| Formula | System | Theory | Remark | Height along the surface normal, measured from the adsorbate-free slab's topmost heavy atom [Å] |
|---|---|---|---|---|
| α-cristobalite SiO2(101) surface with 4.9 single silanol groups per nm² | Cl atom (in CH3Cl2HfO; bonded to Hf; Cl-Hf 2.34 Å) of the adsorbed product of the step O-HfCl3* + MeOH → O-HfCl2(OMe)* + HCl (earlier: HfCl4 binds at O-H and loses Cl as HCl), surface concentration Γ = 0.61 nm⁻² | r²SCAN+rVV10 | the product may have lower forms | 2.8 |
| bare, unpassivated amorphous Al2O3 | Cl atom (bonded to Hf; Cl-Hf 2.36 Å) of intact adsorbed HfCl4, surface concentration Γ = 0.90 nm⁻² | r²SCAN+rVV10 | one small patch, and a learned potential made the glass; at best metastable, as a reacted form is lower | 1.7 |
| bare RuAl (110) substrate | Co atom (bonded to 3 C and N, and to 2 Al and Ru of the surface) of intact adsorbed Co(CO)3(NO), surface concentration Γ = 1.00 nm⁻² | r²SCAN+rVV10 | at best metastable, as a reacted form is lower | 1.8 |
| bare Ru(0001) | C atom (bonded to 3 F and C; C-F 1.33 to 1.37 Å, C-C 1.50 Å) of intact adsorbed hexafluoroacetylacetone (enol), coverage 0.99 per nm² | r²SCAN+rVV10 | - | 2.9 |
| clean β-Si3N4(0001) surface | Hf atom (in C9H24HfN3; bonded to 3 N, H and 2 C, and to N of the surface) of the adsorbed product of the step Hf(NEtMe)4 → Hf(NEtMe)3* + NEtMe*, surface concentration Γ = 0.67 nm⁻² | r²SCAN+rVV10 | the surface is metastable, as it has a lower form; the product may have lower forms | 1.7 |
| bare, unpassivated (-111) surface of the monoclinic polymorph of HfO2 | Hf atom (in C9H17HfN2; bonded to 2 N and 5 C, and to 3 O of the surface) of the adsorbed product of the step HfCp(NMe2)3 → Hf(C5H5)(NMe2)2* + NMe2*, surface concentration Γ = 0.76 nm⁻² | r²SCAN+rVV10 | the product may have lower forms | 1.2 |
| bare Si(100), with buckled dimers (p(2×2)) | C atom (bonded to O and W; C-O 1.14 Å, C-W 2.06 Å; one of 3 alike) of intact adsorbed W(CO)6, coverage 0.85 per nm² | r²SCAN+rVV10 | at best metastable, as a reacted form is lower | 3.8 |